Simulation summary

Compound; Symmetry; Functional; Distance from Si to its farthest first-shell neighbor [Å]
Sn3SiGe2; Imm2; DFT-PBEsol; 2.602